* 2×1 Si(001) surface (clean except at the reaction site), band of the Si-Br stretch of Br bonded to Si (mixed with the motion of the slab's own bonds; one mode per cell) at the reacting site before the step Br* + H* → HBr(g) (at the two atoms of one dimer (Si-Br and Si-H)), computational cell 2.4 nm² in area: r2SCAN+rVV10 mean length of the bonds involved in the stretch 2.244 Å, longitudinal interatomic force constant (Cartesian IFC) of the bond 10.9 eV/Å², proportion of the band due to the named motion 68 %
* Al3YN4 in Cm, monoclinic, point defect Pd_Al, ordered-alloy cell, site 2a, N coordination number 4, mean interatomic distance to these N atoms 1.95 Å: HSE06 (remark: less sure for a partly filled d or f shell; the host's gap may be too narrow) (+2/+3) thermodynamic transition level above the valence band edge 0.58 eV, (+2/+3) thermodynamic transition level below the conduction band edge 3.15 eV, (0/+2) thermodynamic transition level above the valence band edge 0.92 eV, (0/+2) thermodynamic transition level below the conduction band edge 2.81 eV, (−1/0) thermodynamic transition level above the valence band edge 1.71 eV, (−1/0) thermodynamic transition level below the conduction band edge 2.02 eV
* non-crystalline In-Zn oxide of metal composition In:Zn = 1:2, Zn atom (bonded to 4 O; 3.22 Å from the defect) (the higher in coupling of 2 such) at an O vacancy (charge 0; the missing O was bonded to 2 In and 2 Zn; nearest metals In at 1.7 Å, Zn at 2.1 Å, Zn at 2.4 Å, In at 2.6 Å and Zn at 3.2 Å): HSE06 on r2SCAN geometries (remark: such values missed their lab check; a learned potential made the glass; it may ionize in a larger cell) ⁶⁷Zn C_Q 27.7 MHz
* the aqueous reaction NH2OH + GeH3(GeH3) → GeH3(ONH2) + GeH4, undissociated molecules at 1 mol/L in pure water, no explicit solvent: ωB97M-V/C-PCM//B3LYP-D4 (remark: checked against only a few measurements) ΔG of reaction (25 °C) 13.3 kJ mol⁻¹
* gas-phase ion-pair formation e⁻ + Ti(OtBu)4 → Ti(OtBu)3⁺ + OtBu⁻ + e⁻: PBE0-D3(BJ)//ωB97X-D3(BJ) (remark: not checked against measurements) 0 K thermochemical limit for the reaction 8.60 eV
* amorphous In-Zn oxide (In:Zn = 5:1), H atom (neighbours In at 1.83 Å (which has 4 O); nearest O at 2.65 and 2.69 Å) at two interstitial H from a split H2 (charge 0; as one H on metal and a hydroxyl; the metals nearest to either H are In at 1.8 Å, Zn at 2.3 Å, Zn at 2.4 Å, In at 2.8 Å and In at 2.8 Å): r²SCAN (remark: such values missed their lab check, which had only other elements; a learned potential made the glass) electric quadrupole coupling constant C_Q of the ²H nucleus 0.044 MHz, η (EFG) 0.10
* bare Ru(0001), band of the rock of CH2 bonded to C and Ru (mixed with the bend of CH bonded to two C, Pt and Ru; twist of CH2 bonded to C and Ru; the higher in wavenumber of 2 such; one mode per cell) at the reacting site after the step Pt(MeCp)Me3 → C9H15Pt* + H* (Pt(MeCp)Me3 dissociates at a C-H bond of the ring's methyl), 1.0 nm² cell: rev-vdW-DF2 (remark: such values missed their lab check in r2SCAN+rVV10; the product may have lower forms) harmonic normal-mode frequency 666 cm^-1
* bare α-Al2O3(0001), reaction Zr(NMe2)4 → Zr(NMe2)3* + NMe2* (dissociative adsorption), simulation box cross-sectional area: 1.37 nm2: r2SCAN+rVV10 highest occupied orbital energy E_HOMO of the unreacted slab (vacuum level at zero) -6.70 eV, lowest unoccupied energy level of the starting slab with respect to vacuum -1.34 eV
* α-cristobalite SiO2(101) surface with 4.9 single silanol groups per nm², band of the Si-O stretch of O bonded to Hf and Si (mixed with the Hf-O stretch of O bonded to Hf and Si; one mode per cell) at the reacting site before the step O-HfCl3* + glycol → O-HfCl2(OCH2CH2OH)* + HCl (earlier: HfCl4 binds at O-H and loses Cl as HCl), computational cell 1.6 nm² in area: r2SCAN+rVV10 (remark: not checked against measurements) surface-normal component of the infrared intensity per cell 400 km/mol
* Al at the coincidence interface of Ru(0001) with N-terminated WC-type TaN(0001), one solute atom per 1.01 nm², matched at 16:13 surface cells, rotated by 13.9°, TaN strained by 2.2% and 2.2%: PBEsol (remark: the same calculation in r2SCAN missed its lab check; an idealized interface, with no sites tried inside the TaN; the fracture surfaces are metastable) effect of solute on work of separation, per solute atom, Rice-Wang (positive = cohesion-enhancing, negative = embrittling), TaN-side fracture surface carrying the solute -0.23 eV
* amorphous MgAl2O4, one H2 molecule, at one cell's bottleneck, in a ring of 4 Al and 4 O atoms, centred 1.66 Å from the nearest atom of the undisturbed glass, closest contact H to O 1.93 Å: transition-state theory on r2SCAN+rVV10 (remark: not checked against measurements; a learned potential made the glass; bonds of the glass change; a lower path may be missing; uncertain by an order of magnitude or more; a real film may be far more permeable) log10 permeability coefficient (mol m⁻¹ s⁻¹ Pa⁻¹) for that cell at 25 °C, dilute gas -53.6, log10 permeability coefficient (mol m⁻¹ s⁻¹ Pa⁻¹) for that cell at 200 °C, dilute gas -38.9, log10 permeability coefficient (mol m⁻¹ s⁻¹ Pa⁻¹) for that cell at 400 °C, dilute gas -31.5
* antiparallel bilayer of CdI2-type ZnCl2 with AbC AcB stacking, site letters run upward through the stack, cations lowercase and anions uppercase: rev-vdW-DF2 (remark: not checked against measurements) vacuum-aligned VBM (upper-side vacuum) -7.944 eV, conduction band minimum relative to the top vacuum level -3.680 eV
* cubic Y2O3 in Ia-3, Al on Y's site next to a vacancy of Y, charge -3, on the Y site with 6 O at 2.28 Å and the Y site with 6 O at 2.25 to 2.33 Å, atom: O with 3 Y at 2.14 to 2.25 Å, 2.6 Å from the defect: HSE06 ΔSCF on r2SCAN geometries (remark: such values missed their lab check) O 1s core-level shift relative to the perfect crystal -1.51 eV
* clean, symmetrically dimerized (2×1) diamond(100) surface, O atom (in C2H3O2; bonded to C, and to C of the surface; one of 2 alike) of reacted acetic acid (split into C2H3O2 (on C) and H (on C)), adsorbed at an areal density of 0.99/nm²: r2SCAN ΔSCF on r2SCAN+rVV10 geometries (remark: other products may be lower) EB(O 1s) (adsorbate-free surface E_vac = 0, calibrated to one experimental line) 537.50 eV
* 2H-MoS2, point defect N_S, total magnetization (μB): 1 for q = 0, 0 for q = -1: HISS (remark: such barriers missed their lab check, and real ones can be far lower) Eb (Marcus), hole capture, q = -1 0.31 eV
* non-crystalline Ga-Zn oxide of metal composition Ga:Zn = 1:1, random atom, without defects: r2SCAN ΔSCF (remark: not checked against measurements; a learned potential made the glass) ΔEB(O 1s) relative to the O average in the defect-free film (mean of the 5 sites coordinated to 3 Ga) 0.21 eV, relative O 1s binding energy (O mean in the defect-free film set to zero), mean across the 12 sites with 1 Ga + 2 Zn coordination -0.29 eV, relative O 1s binding energy (O mean in the defect-free film set to zero), mean across the 12 sites with 1 Ga + 3 Zn coordination 0.03 eV, mean Zn 2p core-level binding-energy shift over 16 sites (relative to the Zn mean in the defect-free film) 0.13 eV, shift in Zn 2p core-electron binding energy (ΔCEBE) from the Zn average of the film without defects, minimum of 16 sites -0.53 eV, highest of 16 site-resolved zinc 2p binding-energy shifts, with the zinc mean in the defect-free film taken as zero 1.06 eV
* monoclinic HfO2 in P21/c, C on O's site next to Sr on Hf's site, charge -1, spin 1/2, on the O site with 3 Hf at a mean 2.08 Å, about C1 symmetry, nucleus: Hf with 6 O at 2.02 to 2.29 Å and 1 C at 2.25 Å, 2.25 Å from the atom with the most spin: HSE06 Voronoi spin population of the atom 0.011 electrons, l = 0 projected spin population in the atom's PAW sphere -0.001 electrons, atomic d spin population ρd (PAW sphere) 0.006 electrons
* polar orthorhombic (Pca21) Hf0.5Zr0.5O2 with Mg on 6.25% of the cation sites and compensating vacancies on 3.12% of the O sites, clamped to the polar phase's (111) plane at -2% biaxial strain, in its own lowest orientation, one quasi-random Hf15Zr15Mg2O62 cell: LDA (remark: not checked against measurements) shortest pseudocubic lattice parameter 4.978 Å, median of the three pseudocubic lattice parameters 4.991 Å, longest pseudocubic lattice constant 5.136 Å
* zincblende GaAs in F-43m, cubic, Sn_Ga-V_As, total magnetization (μB): 0 for q = +2, 1 for q = +1: DD-r2SCAN (remark: one charge is never the lowest (negative U); the carrier changes its orbital on the way; from an extrapolated curve; such barriers missed their lab check, and real ones can be far lower) classical electron-capture energy barrier from the crossing of the configuration-coordinate curves, initial charge +2 0.02 eV
* freestanding β-phase ZrNCl monolayer with one Cl atom replaced by P: HSE06 (remark: a further charge may be stable) favored charge state with the Fermi energy at the gap centre 1 e, most positive stable charge state 2 e, lower limit of the stable charge-state range -1 e
* monoclinic ZrO2 in P2_1/c, monoclinic, C_O-Mg_Zr, charge 0, at a 3-fold site of O, C1 symmetry, local vibrational mode: the only one, mainly a stretch of O-C: RPBE at r2SCAN's lattice (remark: its lab check passed, but had no case like this) mode frequency (harmonic) 1237 cm^-1
* non-polar orthorhombic (Pbcn) HfO2 with N on 3.12% of the anion sites and compensating vacancies on 1.56% of the O sites, coherent with the polar phase's (111) plane at +2% biaxial strain, in its own energetically preferred orientation, Hf32O61N2 simulation cell: HSE06 on r2SCAN+rVV10 geometries (remark: not checked against measurements) relative energy with respect to the ferroelectric Pca2_1 film 21.2 meV per formula unit
* gas-phase silylation MoH2(EtCp)2 + SiH4 → MoH2(EtCp)(SiH3) + EtCpH, EtCpH: 1-ethylcyclopentadiene: transition-state theory with Eckart tunneling on r2SCAN-D4//ωB97X-D3(BJ) (remark: not checked against measurements; part of the path wasn't followed, so the barrier may be higher; needs a change of spin, so may be far slower) log10 k_HPL (singlet pathway, T = 100 °C, k in cm³/molecule/s) -40.6, log10 k_HPL (singlet pathway, T = 200 °C, k in cm³/molecule/s) -33.1, log10 k_HPL (singlet pathway, T = 300 °C, k in cm³/molecule/s) -28.3, log10 k_HPL (singlet pathway, T = 400 °C, k in cm³/molecule/s) -25.6
* the gas-phase oxygen transfer Pt(PF3)3 + N2O → PtO(PF3)3 + N2: PW6B95-D3(BJ)//ωB97X-D3(BJ) (remark: the same calculation in ωB97M-V missed its lab check on activation energies; strong spin-orbit coupling is left out; a far lower saddle may exist) relative enthalpy of the triplet transition state for step 1 of 2 at 298 K (separated reactants = 0) 267.8 kJ mol⁻¹
* threefold-coordinated Si atom with one dangling bond and three O neighbours, near the interface between SiO2 and Si0.75Ge0.25(001) strained to the Si lattice, 3.6 Å into the amorphous SiO2 from interface 2, total charge 0, reaction: Si-H + NH3 → Si-NH2 + H2: r2SCAN + transition-state theory with a kT/h prefactor (remark: one path at one site in one model; the reactants have a lower arrangement; not checked against measurements) log10 of the forward rate constant (s⁻¹) from the ZPE-corrected barrier at 125 °C -2.4, log10 of the forward rate constant (s⁻¹) from the ZPE-corrected barrier at 400 °C 4.1
* gas-phase abstraction Rh(MeCp)(chd) + Cl → Rh(cyclo[CH2CHCHCHCHCH])(MeCp) + HCl, chd: 1,3-cyclohexadiene: PW6B95-D3(BJ)//ωB97X-D3(BJ) (remark: the same calculation in ωB97M-V missed its lab check on activation energies) activation enthalpy ΔH‡ at 298 K for the doublet pathway from isolated reactants -85.3 kJ mol⁻¹
* h-BN in P63/mmc, C on N's site next to C on N's site, at the measured lattice, charge +1, spin 1/2, about C2v symmetry, nucleus: B with 3 N at 1.43 to 1.46 Å, 2.92 Å from the atom with the most spin, mean of 2 alike: r2SCAN on HSE06 geometries nuclear quadrupole coupling constant of ¹¹B 3.81 MHz, Voronoi spin population of the atom 0.006 electrons
* dissociation of adsorbed CH3CH into adsorbed CH3 and CH on the (110) surface of tetragonal MoSi2, Mo/Si-terminated: RPBE//rev-vdW-DF2 (remark: not checked against measurements) reaction energy relative to isolated adsorbed species, without coadsorbate interactions -0.31 eV
* structurally rearranged model of a-Si3N4 with F and NH species, one impact of a neutral 25 eV H atom, at normal incidence onto a 0 K slab, aimed 0.1 Å from the highest Si, flight line 0.69 Å from F (0.6 Å above the top) and 0.10 Å from Si (0.8 Å below the top), depth below the top host atom, heights above it negative: r2SCAN molecular dynamics (remark: one trajectory, not a mean; a learned potential made the glass) distance from the impinging particle to its closest neighbor after 0.1 fs of simulation time 2.86 Å, distance from the impinging particle to its closest neighbor after 1 fs of simulation time 2.25 Å, distance from the impinging particle to its closest neighbor after 2 fs of simulation time 1.67 Å, distance from the impinging particle to its closest neighbor after 2.9 fs of simulation time 1.13 Å, distance from the impinging particle to its closest neighbor after 3.9 fs of simulation time 0.78 Å, distance from the impinging particle to its closest neighbor after 4.9 fs of simulation time 0.99 Å
* wurtzite GaN in P63mc, Cd on Ga's site, charge 0, spin 1/2, about Cs symmetry, nucleus: N with 3 Ga at 1.94 to 1.95 Å and 1 Cd at 2.26 Å, with the most spin: r2SCAN on HSE06 geometries (remark: in a test radical the isotropic part was over 25% off the all-electron value) ¹⁴N isotropic hyperfine coupling constant 24.2 MHz, nitrogen-14 anisotropic hyperfine parameter (A∥ − a)/2 17.9 MHz
* fivefold site of GaF3(01-12), reaction GaH* + F* + H2(g) → GaH2* + HF(g) at a top Ga atom (originally bonded to 5 F), periodic surface cell, 2.01 nm² in area: rev-vdW-DF2//r2SCAN+rVV10 (remark: not checked against measurements; a state may be metastable) reaction energy ΔE for taking up the ligand 1.19 eV
* amorphous In-Ga-Zn oxide (In:Ga:Zn = 2:3:1), Ga atom (bonded to 5 O at 1.88 to 2.04 Å), defect-free, quenched sample 5: HSE06 on r2SCAN geometries (remark: such values missed their lab check; a learned potential made the glass) ⁷¹Ga quadrupole coupling constant (C_Q) 24.7 MHz